Simulation summary

Within HSE, Sc3CoZn2 (space group P4/mmm, #123) is found to have a mean density of states in a window of roughly ±0.4 eV centred on EF of 0.487 states/eV per atom, a spin polarization ratio near the Fermi energy of 10.68 % and a largest local magnetic moment (spin contribution) of 1.653 μ_B.

A neutral Hf vacancy in a sheet of HfSeHBr (36-atom cell) was studied in r²SCAN (remark: doubtful), where its electron affinity (EA) equals 5.86 eV.

Within r²SCAN, rhodium substituting for silver in delafossite silver indium oxide (space group R-3m, #166) (1 in 7) is found to have a cell spin magnetic moment of 2 μ_B.

Within HSE, the (10-10) surface of SrMgAu2Ga2 (space group P-3m1) (15.4 Å film) is found to have a mean density of states in a window of roughly ±0.2 eV centred on EF of 0.379 states/eV per atom.

La2MnAuN (space group P4/mmm) was studied in PBEsol+DMFT, where its long-time d-shell moment in the paramagnet (maximum over sites) equals 3.571 μ_B and its largest instantaneous d-shell moment m_inst equals 3.736 μ_B.

The (001) surface of LaNiGe2 (space group Pnma) (10.5 Å film) was studied in GGA-PBEsol, where its E_surf equals 1.32 J m⁻².

Within r2SCAN+rVV10, a (001)-oriented Au2Cu surface (space group I4/mmm, #139) (11.4 Å film) (remark: doubtful) is found to have a work function φ of 5.05 eV.

Y2AlN3 (space group C2/m, #12) was studied in r2SCAN+D3(BJ), where its calculated VBM–CBM gap equals 1.00 eV.

Within r²SCAN, the (11-20) surface of LiBeAs (space group P63mc) (5.8 Å film) is found to have an E_surf of 0.87 J m⁻².

Within PBEsol+D3, a (010)-oriented In3GaPAs3 surface (space group Cm, #8) (4.2 Å film) is found to have an electron affinity (EA) of 3.47 eV.

The neutral manganese vacancy in MnAu5Cu (space group P4/mmm, #123) (28-atom cell) was studied in HISS, where its mean density of states in a window of roughly ±0.4 eV centred on EF equals 0.184 states/eV per atom, its spin polarization ratio near the Fermi energy equals 9.86 %, its cell spin magnetic moment equals 14.78 μ_B and its largest local magnetic moment (spin contribution) equals 4.653 μ_B.

A neutral germanium-on-selenium antisite in LaYGeSe (space group R3m, #160) (28-atom cell) was studied in r2SCAN+SOC, where its mean density of states in a window of roughly ±0.4 eV centred on EF equals 0.460 states/eV per atom.

Gold substituting for zinc in Zn2SbNi3O8 (space group R-3m, #166) (1 in 4) was studied in HSE (remark: not the ground state; doubtful: it includes the strain energy of another functional's geometry), where its substitutional energy equals 5.37 eV.

Within HSE, a (101)-oriented YMn2Ga4 surface (space group I4/mmm, #139) (8.0 Å film) is found to have a work function φ of 4.43 eV.

Within optB88-vdW, a (010)-oriented ZrNb2C3 surface (space group Immm, #71) (4.5 Å film) (remark: doubtful: it includes the strain energy of another functional's geometry) is found to have an E_surf of 1.92 J m⁻².

Within rVV10, a sheet of NbCo2Te3 (space group P21/m) (1 layer) is found to have a magnetic moment per atom of 0.34 Bohr magnetons per atom.

Within r²SCAN, La8Bi2AsP3Te2 (space group C2/m, #12) is found to have an avg. distance from As to its 6 NNs of 3.084 Å and an avg. distance from P to its 6 NNs of 3.046 Å.

Within r²SCAN, PbSnTe2 (space group Pmma, #51) is found to have an a of 7.893 Å, a b-axis lattice constant of 4.482 Å and a unit-cell parameter c of 7.739 Å.

Within HSE, the neutral aluminum vacancy in Ca2LaAlN (space group P4/mmm, #123) (30-atom cell) is found to have a mean density of states in a window of roughly ±0.4 eV centred on EF of 0.495 states/eV per atom.

Within GGA-PBEsol, a (100)-oriented WAg surface (space group Cmme, #67) (9.4 Å film) is found to have a mean density of states in a window of roughly ±0.2 eV centred on EF of 0.616 states/eV per atom.

Neutral hydrogen at an interstitial site in Fe15Pd (space group Pm-3m, #221) (32-atom cell, Fe-rich) was studied in GGA-PBEsol, where its E_form equals 0.04 eV.

The neutral titanium vacancy (site 3 of 4) in ZrTi4NbN6 (space group P3m1, #156) (48-atom cell) was studied in optB88-vdW (remark: doubtful: the cells may differ in a second way, such as a distortion that only some of them made, so their differences needn't come from the stated change), where its mean density of states in a window of roughly ±0.4 eV centred on EF equals 0.395 states/eV per atom.

Within r²SCAN, tin substituting for phosphorus in wurtzite-derived Zn2PN3 (1 in 6) (remark: doubtful) is found to have a substitutional energy of 4.97 eV.

Within vdW-DF-cx, HfTa4C3N (space group Cm) is found to have a mean density of states in a window of roughly ±0.4 eV centred on EF of 0.403 states/eV per atom.

Within r²SCAN, Mg5Zr4 (space group I4/mmm, #139) is found to have a heat of formation of 0.01 eV per atom.

Within r²SCAN, Hf5ZrC6 (space group P-3m1, #164) is found to have a mean density of states in a window of roughly ±0.4 eV centred on EF of 0.128 states/eV per atom.

RuNi2Al3 (space group P4/mmm, #123) was studied in DFT-LDA (remark: doubtful: it includes the strain energy of another functional's geometry), where its heat of formation equals -0.68 eV per atom.

A neutral Ta vacancy in TaSn3S2Se6 (space group P3m1) (48-atom cell) was studied in HSE06+D3(BJ), where its mean density of states in a window of roughly ±0.4 eV centred on EF equals 0.157 states/eV per atom.

Within revTPSS, RuWO5 (space group Pmma, #51) is found to have a mean density of states in a window of roughly ±0.4 eV centred on EF of 0.195 states/eV per atom.

Within vdW-DF-cx, a (11-20)-oriented MgZnSSe surface (space group R3m, #160) (6.0 Å film) is found to have an IP of 5.92 eV.

Hafnium substituting for scandium (site 2 of 2) in Sc2PbZrO6 (space group R3, #146) (1 in 8) was studied in r2SCAN+rVV10 (remark: doubtful: the moment doesn't fit the electron count, so bands are partly filled on this k-mesh), where its cell spin magnetic moment equals 0.556 μ_B and its largest local magnetic moment (spin contribution) equals 0.028 μ_B.

a (001)-oriented Co8Au surface (space group I4/mmm, #139) (3.5 Å film) was studied in GGA-PBEsol, where its average nearest-neighbor distance ⟨dNN⟩ equals 2.350 Å, its distance between the top and bottom atomic planes of the slab equals 2.537 Å and its shortest interatomic distance equals 2.317 Å.